DFT results

With r2SCAN+rVV10, we obtain for wurtzite Zn0.67Mg0.33O with Y on 4.17% of the cation sites and compensating vacancies on 2.08% of the cation sites (stress-free, one quasi-random Zn29Mg16Y2O48 cell) (remark: not checked against measurements) a piezoelectrically stiffened longitudinal sound velocity along the c axis of 6.46 km/s.